| compound | symmetry | system | theory | remark | result |
|---|---|---|---|---|---|
| GeFBr | C2/m | - | rev-vdW-DF2 | - | lattice constant a 10.45 angstrom; cell length b 3.856 angstrom; lattice constant c 7.254 angstrom; ρ 3.991 g/cm³; average distance from each atom to its closest neighbor 2.177 angstrom; angle β between the conventional lattice vectors a and c 102.5 ° |
| CaBa3Ge2O8 | P-3m1 | - | MACE-MPA-0 (machine-learned potential) | - | formation energy from the elements -2.64 eV per atom |
| Al6ScMg | P4/mmm | ε_biax = +1% in the (001) plane, all other strains zero | hybrid DFT (HSE06) | - | density of electronic states g(E) within roughly 0.2 eV on either side of the Fermi level 0.312 states/eV per atom |
| CsO2Cl | Cmcm | (100)-plane biaxial strain: -1.5% | mTASK | - | electron effective mass m* 1.09 m0 |
| In4BAs3Sb2 | Cm | (001)-plane biaxial strain: -1% | SG4 | - | mean atomic volume 26.5 Å^3/atom |
| Ca4PtAg | C2/c | +0.8% biaxial strain in the (001) plane | DFT (PBEsol) | - | density of electronic states g(E) within roughly 0.4 eV on either side of the Fermi level 0.645 states/eV per atom; E_strained − E_unstrained 0.499 meV/atom; mean in-plane normal stress in the tension-positive convention 0.474 GPa |
| Sc5RbTe8 | C2/m | +2% uniaxial deformation along [100], cell otherwise fixed | MACE-MPA-0+D3(BJ) (machine-learned potential) | - | E_strained − E_unstrained 2.048 meV/atom; applied uniaxial stress (σ > 0 for tension) 1.058 GPa |
| corundum-type Ta2Mg4O9 | - | (0001)-plane biaxial strain: -1.5% | DFT (r2SCAN) | doubtful | directional harmonic mean hole mass ⟨1/mh*⟩⁻¹ 1.237 m0 |